Calculated properties

AlLu3O6 (Cmc21), V_O, site 8b at 0.16 0.02 0.27 by DD-RSH-CAM (remark: further charges may be stable) -> trap level E_t − E_v (+2/+1) 4.35 eV, trap depth E_c − E_t (+2/+1) 2.90 eV, trap level E_t − E_v (+1/0) 5.26 eV, trap depth E_c − E_t (+1/0) 1.99 eV